{"compound": "gaseous Zr(OMe)4(NHMe2)", "system": "name: (dimethylamine)tetramethoxozirconium", "method": "ωB97X-D3(BJ)", "shortest Zr-O distance (center to ligand) [Å]": 1.938, "longest Zr-O distance (center to ligand) [Å]": 1.981, "Zr-N distance [Å]": 2.434, "smallest N-Zr-O angle [degrees]": 81, "largest N-Zr-O angle [degrees]": 179, "smallest O-Zr-O angle [degrees]": 99}
{"compound": "gaseous Zr(OMe)4(OMe2)⁺", "system": "doublet, cation of: (dimethyl ether)tetramethoxozirconium", "method": "ωB97X-D3(BJ)", "shortest Zr-O distance (center to ligand) [Å]": 1.906, "longest Zr-O distance (center to ligand) [Å]": 2.290, "smallest O-Zr-O angle [degrees]": 82, "largest O-Zr-O angle [degrees]": 174}